Calculated properties

Formula  System  Functional  Remark  Ti 2p3/2 binding energy (referenced to the Fermi level, calibrated to one measured line) [eV]
bare TiN(100)  surface Ti atom (bonded to 5 N, and to O of the adsorbate; 0.1 Å below the adsorbate-free surface's top heavy atom) beside intact adsorbed SiMe3(OMe), coverage 0.86 per nm²  RPBE ΔSCF on r2SCAN+rVV10 geometries  its lab check passed, but had no case like this; its calibration, in a metal, may not carry over  454.90